When the reaction Ru(cymene)(chd)* → Ru(cymene)* + chd* on Ru(10-15) precovered with 0.6 cymene per nm² (1.69 nm² cell, chd: 1,3-cyclohexadiene, cymene: p-cymene) is calculated with rev-vdW-DF2 (remark: the barrier may be far too high, as the path may not begin at the reactant's lowest pose; the layer rearranges into a higher form than its reference, and a lower one may exist; close to its periodic image, so may depend on the cell's size; the search may have missed a lower arrangement of the layer), the Ru-C distance in the transition state (breaking bond) is 3.08 Å, the magnitude of the transition state's imaginary frequency (rigid slab) is 54 cm-1, the net Bader charge on the adsorbate in the transition state is -0.80 e and the zero-point correction to the forward barrier is 0.03 eV.